Simulation summary

8-formula-unit CaTiO3 perovskite supercell with 6 Nd substituted for Ca and 6 Al for Ti, one special quasirandom structure, stress-free by DFT-PBEsol (remark: not checked against measurements) → ΔE_f w.r.t. 0.25 CaTiO3 + 0.75 NdAlO3 (both perovskite) 46.3 meV per formula unit